Calculated properties

## Nb5In11 (P4mm)
mBEEF results
density of states within about 0.4 eV of the Fermi level: 0.470 states/eV per atom

## SnTe$_{2}$ (Pa-3), +3% (111) biaxial strain
r2SCAN+SOC results
remark: doubtful
density of states within about 0.4 eV of the Fermi level: 0.450 states/eV per atom

## Nb$_{10}$V (C2/m)
r2SCAN results
density of states within about 0.4 eV of the Fermi level: 1.405 states/eV per atom

## B$_{12}$Zr (Fm-3m)
PBEsol+D3(BJ)-ATM results
density of states within about 0.4 eV of the Fermi level: 0.099 states/eV per atom

## Al$_{2}$Co$_{6}$Mg$_{3}$Si (Immm), P = 1.5 GPa
HSE06 results
density of states within about 0.4 eV of the Fermi level: 0.204 states/eV per atom

## Nb$_{3}$Si$_{2}$Sn$_{2}$Ti (P-6m2)
HSEsol results
density of states within about 0.4 eV of the Fermi level: 0.421 states/eV per atom

## Ag$_{4}$Au$_{3}$Bi$_{3}$Cu$_{2}$ (P3m1)
r2SCAN+D3(BJ) results
remark: doubtful
density of states within about 0.4 eV of the Fermi level: 0.277 states/eV per atom

## Al$_{2}$NbW$_{5}$ (Cmmm)
PBEsol results
density of states within about 0.4 eV of the Fermi level: 0.753 states/eV per atom
shear modulus (Hill average): 79.18 GPa
Young's modulus (Hill average): 214.0 GPa
Poisson's ratio (Hill average): 0.351
longitudinal speed of sound in a polycrystal: 4.938 km/s
transverse speed of sound in a polycrystal: 2.364 km/s

## AuCu$_{9}$Sn$_{2}$ (P4/mmm)
r2SCAN results
density of states within about 0.4 eV of the Fermi level: 0.282 states/eV per atom
shear modulus (Hill average): 48.90 GPa
Young's modulus (Hill average): 131.0 GPa
elastic constant C11: 183.7 GPa
elastic constant C12: 102.0 GPa
elastic constant C13: 120.9 GPa

## CuNbRh$_{2}$Ti (Ama2)
r2SCAN+rVV10 results
density of states within about 0.4 eV of the Fermi level: 0.704 states/eV per atom

## Zr2Ni12Si7 (P-3), -1.2% biaxial strain in the (11-20) plane
HSEsol results
density of states within about 0.4 eV of the Fermi level: 0.356 states/eV per atom

## B$_{4}$Ga$_{3}$N$_{4}$P$_{3}$ (R3m), P = 4.5 GPa
rev-vdW-DF2 results
density of states within about 0.4 eV of the Fermi level: 0.102 states/eV per atom

## Al$_{3}$As$_{3}$B$_{5}$Sb$_{5}$ (P3m1)
LDA results
density of states within about 0.4 eV of the Fermi level: 0.173 states/eV per atom

## PbPt$_{6}$Ta (Cmmm), Cmmm ordering
PBEsol results
density of states within about 0.4 eV of the Fermi level: 0.575 states/eV per atom
energy relative to the P4/mmm order: 51.03 meV/atom

## Zr8Co2N (C2/m), -2.4% uniaxial strain along [010]
PBEsol results
remark: doubtful: the average over energy may be far from the value at the Fermi level itself, and can even change the other way
density of states within about 0.4 eV of the Fermi level: 0.922 states/eV per atom

## PdSn (P2$_{1}$/m)
HSE06 results
density of states within about 0.4 eV of the Fermi level: 0.295 states/eV per atom